[r²SCAN] TiNbO4 (space group Cmmm): density = 5.09 g/cm³, energy above competing phases = 20 meV/atom, cohesive energy = 6.79 eV/atom, states at Fermi level = 0.37 per eV per atom
[r²SCAN] K3ReO2(CN)4 (space group P-1): density = 2.72 g/cm³, cohesive energy = 5.31 eV/atom
[r²SCAN] Na2Nb4O11 (space group P1): density = 4.75 g/cm³, energy above competing phases = 28 meV/atom, cohesive energy = 6.27 eV/atom [expt.: Na2Nb4O11 (C2/c): density = 4.75 g/cm³ (directly measured density)]
[r2SCAN+rVV10] CoO(OH) (cobalt oxyhydroxide) (space group R3m): density = 5.02 g/cm³, energy above competing phases = -23 meV/atom, cohesive energy = 4.55 eV/atom [expt.: CoO(OH) (NaHF2 type, R-3m): density = 4.92 g/cm³ (X-ray density, X-ray powder diffraction)]
[GGA-PBE] Mn2Au5 (space group C2/m): density = 15.24 g/cm³, energy above competing phases = 7 meV/atom, cohesive energy = 3.37 eV/atom, states at Fermi level = 0.30 per eV per atom
[r²SCAN] TcAl2 (space group P-1): density = 5.91 g/cm³, energy above competing phases = -17 meV/atom, cohesive energy = 5.00 eV/atom, states at Fermi level = 0.35 per eV per atom
[r²SCAN] CaBe2Si2 (space group I4/mmm): density = 2.52 g/cm³, cohesive energy = 4.06 eV/atom, states at Fermi level = 0.186 per eV per atom
[r²SCAN] RuReO4 (space group P2/c): density = 9.39 g/cm³, energy above competing phases = 63 meV/atom, cohesive energy = 5.61 eV/atom, states at Fermi level = 0.22 per eV per atom
[r²SCAN] La4Rh3 (space group I-43d): density = 7.91 g/cm³, energy above competing phases = -5 meV/atom, cohesive energy = 5.31 eV/atom, states at Fermi level = 0.73 per eV per atom
[r2SCAN+U] Ac2MnPtO6 (space group Fm-3m): density = 10.04 g/cm³, energy above competing phases = 64 meV/atom
[r²SCAN] PbZn4HfO8 (space group C2/m): density = 7.66 g/cm³, cohesive energy = 4.58 eV/atom
[r2SCAN+rVV10] RbTiBr3 (space group P63/mmc): density = 4.15 g/cm³, energy above competing phases = -42 meV/atom, cohesive energy = 3.69 eV/atom
[r²SCAN] Heusler Ni2TiGa (space group Fm-3m): density = 7.87 g/cm³, energy above competing phases = -42 meV/atom, cohesive energy = 4.76 eV/atom, states at Fermi level = 0.84 per eV per atom
[r2SCAN+rVV10] CsCd2Se3 (space group P21): density = 5.10 g/cm³, energy above competing phases = 50 meV/atom, cohesive energy = 2.79 eV/atom
[r2SCAN+rVV10] cubic cesium calcium chloride: density = 3.00 g/cm³, energy above competing phases = -19 meV/atom, cohesive energy = 4.08 eV/atom [expt.: density = 2.9 g/cm³]
[r²SCAN] RbCoNiH6 (space group Imma): density = 4.47 g/cm³, energy above competing phases = 54 meV/atom, cohesive energy = 2.77 eV/atom, states at Fermi level = 0.05 per eV per atom
[r²SCAN] Ag2TcF6 (space group P42/mnm): density = 4.95 g/cm³, energy above competing phases = -50 meV/atom, cohesive energy = 3.84 eV/atom
[GGA-PBE] AgCl (space group P63/mmc): density = 4.51 g/cm³, energy above competing phases = 12 meV/atom, cohesive energy = 2.44 eV/atom [expt.: AgCl (NaCl type, Fm-3m): cohesive energy = 127.5 kcal/mol; AgCl (cerargyrite, Fm-3m): density = 5.56 g/cm³ (given as specific gravity)]
[r²SCAN] ScMgGe (space group P4/nmm): density = 3.98 g/cm³, energy above competing phases = 93 meV/atom, cohesive energy = 3.76 eV/atom, states at Fermi level = 0.50 per eV per atom
[GGA-PBE] ThRh2Zn2 (space group I4/mmm): density = 10.34 g/cm³, energy above competing phases = 54 meV/atom, cohesive energy = 4.54 eV/atom, states at Fermi level = 0.45 per eV per atom
[GGA-PBE] CsTlSe (space group Pnma): density = 5.62 g/cm³, energy above competing phases = -56 meV/atom, cohesive energy = 2.56 eV/atom
[r²SCAN] Rb2MgZnBr6 (space group P4/m): density = 4.17 g/cm³, energy above competing phases = 72 meV/atom, cohesive energy = 2.85 eV/atom
[r2SCAN+rVV10] CaNi4Sn (space group Cmmm): density = 7.29 g/cm³, energy above competing phases = 41 meV/atom, cohesive energy = 4.44 eV/atom, states at Fermi level = 0.62 per eV per atom
[r²SCAN] YbHfTa3Ge4 (space group P-1), no spin: density = 12.35 g/cm³, cohesive energy = 5.92 eV/atom, states at Fermi level = 0.504 per eV per atom